With PBEsol ΔSCF on r2SCAN+rVV10 geometries, we obtain for a surface Mo atom (bonded to H and 10 Mo, and to 2 C and Ru of the adsorbate; 0.3 Å above the adsorbate-free surface's top heavy atom) beside intact adsorbed RuCpEt(CO)2 on bare Mo(110) slab (adsorbate coverage of 0.89 per nm²) (remark: its lab check passed, but had no case like this) a Mo 3d5/2 core-level binding energy (CLBE, Fermi-level reference, aligned to one measured peak) of 228.10 eV and a binding energy offset of the molybdenum 3d5/2 photoemission peak from the substrate's own peak of 0.20 eV.